First-principles data

chromium gallium carbide MAX phase, W substituting for Cr, substituted fraction x = 1/16; HSE03; average DOS within approximately ±0.4 eV of the Fermi level 0.445 states/eV per atom
CaIrO3 (Pnma); LDA (remark: doubtful: it includes the strain energy of another functional's geometry); heat of formation -2.2 eV atom⁻¹
ordered Hg0.5Zn0.5O (I-42d, tetragonal), (110) facet, 8.8-Å-thick slab; PBEsol; electron affinity (EA) 4.9 eV
ordered TaMoS1.5Se2.5 (P3m1, trigonal), neutral missing Se atom (site 1 of 5), relative to the pure elements, supercell of 48 atoms; TM (remark: doubtful: it includes the strain energy of another functional's geometry); defect formation energy 3.4 eV
Zr3Pt3Al2Ga (Amm2); PBEsol (remark: doubtful: the cell and its end members may not have kept one structure); mixing enthalpy with respect to P-62m ZrPtGa and P-62m ZrPtAl -0.482 meV atom⁻¹
La4GeAs2 (I-42d, tetragonal), Bi substituting for Ge, substituted fraction x = 1/4; HSE06; substitution energy -0.2 eV
Ca3Pt8In (Cm, monoclinic), Sc substituting for Ca (next to 4 Ca and 12 Pt), substituted fraction x = 1/9; vdW-DF3-opt2 (remark: doubtful: it includes the strain energy of another functional's geometry); substitution energy 0.3 eV
Co4NiCu2 (C2/m, monoclinic); r²SCAN; net spin moment 1.2 Bohr magnetons per atom